DFT results

| Crystal | Symmetry | Theory | Remark | Net moment [μB per atom] |
|---|---|---|---|---|
| tetragonal AlFe2V | I4/mmm | r2SCAN | - | 0.00 |
| Ti2MnCu | Fm-3m | r2SCAN | - | 0.00 |
| scheelite zirconium germanate | - | HSE06 | - | 0.00 |
| cubic thallium fluoride | Fm-3m | PBE | - | 0.00 |
| tetragonal Br6In2Ti | I4/m | r2SCAN+rVV10 | - | 0.00 |
| tetragonal La2ReRuSi2 | P-4m2 | r2SCAN | - | 0.00 |
| LiMg2MnTe4 | I-42m | PBE | - | 0.50 |
| hexagonal Fe6Sn6Zr | P6/mmm | r2SCAN | - | 0.00 |
| L12 trititanium aluminide | - | PBE | - | 0.00 |
| Al | Fm-3m | r2SCAN | - | 0.00 |
| rhombohedral CsO3RbSn2 | R-3m | r2SCAN+rVV10 | - | 0.00 |
| CsNi2Te2 | I4/mmm | r2SCAN | the magnetic order is undecided | 0.31 |
| rhombohedral cadmium hafnate | R3c | r2SCAN | - | 0.00 |
| tetragonal Cu3NiS4 | I-42m | r2SCAN | the magnetic order is undecided | 0.19 |
| AgTaKr2Cl6 | Fm-3m | r2SCAN | - | 0.00 |
| triclinic AsClF6S2 | P1 | r2SCAN+D4 | - | 0.00 |